{"formula": "SiO2 (amorphous, surface OH: 4.1 nm⁻²)", "case": "band of the Si-O stretch of OH bonded to Si (mixed with the motion of the slab's own bonds; 3 modes per cell) at the reacting site before the step O-H* + SiMe3Cl → O-SiMe3* + HCl, slab model with a cell area of 1.5 nm²", "xc": "r2SCAN+rVV10", "remark": "one small patch, and a learned potential made the glass", "mean length of the stretching bonds [Å]": 1.618, "Cartesian force constant between the bond's two atoms (along the bond) [eV/Å²]": 28.5, "share of the named motion in the band [%]": 61}